adsorbate-free Ru(0001), band of the Ru-O stretch of O bonded to Mo and Ru (one mode per cell) at the reacting site after the step MoO2Cl* → MoO2* + Cl* (earlier: MoO2Cl2 dissociates at its bond to Cl), 1.0 nm² cell / r²SCAN+rVV10 (remark: the product may have lower forms) / d_avg of the bonds involved in the stretching mode 2.073 Å / longitudinal Cartesian force constant between the bonded atoms 6.1 eV/Å²
amorphous indium-zinc oxide (1:1 In:Zn), O atom (neighbours Zn at 1.94 Å (which has 5 O), In at 2.09 Å (5 O), In at 2.19 Å (6 O), In at 2.19 Å (6 O)), defect-free, quenched sample 3, 1 eV broadening, energy scale calibrated to ZnO's measured peak / LAK with a full core hole on r²SCAN geometries (remark: not checked against measurements; a learned potential made the glass) / cross section at the 1st of 2 maxima in the O K-edge NEXAFS spectrum 1.01 Mb / oxygen K-edge photoabsorption cross section at peak 2 of 2 1.13 Mb
gaseous SnH2Ph, name: dihydrido(phenyl)tin / G0W0@ωB97X-D3(BJ)//ωB97X-D3(BJ) (remark: not checked against measurements) / BE of occupied level 13 (levels counted from the highest, degeneracies grouped) 15.4 eV / BE of occupied level 14 (levels counted from the highest, degeneracies grouped) 15.8 eV / BE of occupied level 15 (levels counted from the highest, degeneracies grouped) 16.2 eV / BE of occupied level 16 (levels counted from the highest, degeneracies grouped) 17.4 eV / BE of occupied level 17 (levels counted from the highest, degeneracies grouped) 19.5 eV / BE of occupied level 18 (levels counted from the highest, degeneracies grouped) 23.5 eV
surface reaction cyclo[CH2CH2CH2CHCH2CH2CHCH](ads) → cod(ads) + H(ads) on Pt(111), cod: 1,5-cyclooctadiene / rev-vdW-DF2 (remark: not checked against measurements) / Δ_rE for separately adsorbed species -0.01 eV
amorphous Ta2O5 with a surface OH density of 4.7 nm⁻², C atom (in C5H16NSi, which has no bond to the surface; bonded to 3 H and N; C-N 1.49 Å) of reacted SiMe3(NMe2) (turned into C5H16NSi (with H from the slab, with no bond to the surface)), coverage 0.79 per nm² / HSE06 ΔSCF on r²SCAN+rVV10 geometries (remark: not checked against measurements; one small patch, and a learned potential made the glass; the surface is metastable, as it has a lower form; other products may be lower) / C 1s core-level shift relative to C bonded to 3 H and one N in gas-phase SiMe3(NMe2) -0.08 eV
silicon dangling bond back-bonded to three N atoms with an Br atom added, near the interface of SiO2 on Si3N4, 6.8 Å into the amorphous Si3N4 from interface 1 / HSE06 hybrid DFT (remark: one site in one model; the passivant doesn't stay bonded at the defect; the defect moves or rebonds away from this site; its rebonding leaves an atom further out short of a bond) / net spin polarization N↑ − N↓ in charge state +2 0.00 μB / shortest bond distance from the Br atom, to a neighbouring N, charge state +2 1.865 Å / q_IAO(Br), charge state +2 0.25 e
free-standing rhombohedral (R3) HfO2(111) slab with 5 cation layers, indexed on a 5.1 × 5.1 × 5.1 Å cell, with 2 × (O replaced by 2 F) on each face per 44 Å² cell, faces named by its polarization as cut / r²SCAN+rVV10 (remark: not checked against measurements; the film left that phase as it relaxed, and what it became depends on the search) / interlayer relaxation between cation layers 1 and 2 relative to the bulk (numbered from the positive polar surface) 3.7 % / interlayer relaxation between cation layers 2 and 3 relative to the bulk (numbered from the positive polar surface) 3.6 % / interlayer relaxation between cation layers 3 and 4 relative to the bulk (numbered from the positive polar surface) 3.6 % / interlayer relaxation between cation layers 4 and 5 relative to the bulk (numbered from the positive polar surface) 3.7 %
reaction of [Co(H2O)6]³⁺ with C6H4N3⁻ in water to give [Co(C6H5N3)(OH)(H2O)4]²⁺ and H2O, ligand, in any protonation state: benzotriazole / PBE0-D3(BJ)/SMD//B3LYP-D4 with no outer waters (remark: the same calculation in ωB97M-V/SMD missed its lab check; the method's mean absolute error on like measurements is 10.0 log units) / log10 of the stability constant at 25 °C 22.6
additional Ar atom in a-WN, in one cell, at the most stable site, with nearby atoms W 2.54, N 2.64, N 2.68, N 2.69, W 3.02, W 3.19 Å away, without zero-point energy / PBEsol on rescaled r²SCAN geometries (remark: not checked against measurements; a most stable site has a host atom moved to another place, and a lower one may have been missed; a learned potential made the glass) / insertion energy at the most favourable site per atom, with respect to Ar gas 2.97 eV
wurtzite AlN, Na-for-Al substitution (NaAl), charge +1, spin 3/2, about C3v symmetry, nucleus: Na with 4 N at 2.19 to 2.22 Å, part of the defect, 2.19 Å from the atom with the most spin / DD-PBE0 on HSE06 geometries / ²³Na NQCC -2.14 MHz / Voronoi spin population of the atom 0.077 electrons
alpha-Al2O3 [R-3c, No. 167], Ga–Ga defect pair (GaAl–GaAl), charge +1, spin 1/2, about C1 symmetry, nucleus: Ga with 5 O at 1.84 to 2.04 Å, part of the defect, 2.39 Å from the atom with the most spin / HSE06 hybrid DFT (remark: the isotropic part lacks core polarization) / isotropic hf interaction constant a of ⁶⁹Ga -57.4 MHz / axial hyperfine coupling constant b of ⁶⁹Ga (with A∥ = a + 2b) 1.67 MHz
bare Si0.5Ge0.5(100) in the p(2×2) buckled-dimer reconstruction, C atom (bonded to 2 H, C and Zn; one of 2 alike) of intact adsorbed ZnEt2, coverage 0.82 per nm² / r²SCAN+rVV10 (remark: one random arrangement of the alloy; at best metastable, as a reacted form is lower) / bond distance R(C–H) 1.10 Å / C–C bond length 1.53 Å / bond distance R(C–Zn) 1.95 Å / height h above the top non-H atom of the adsorbate-free slab 1.6 Å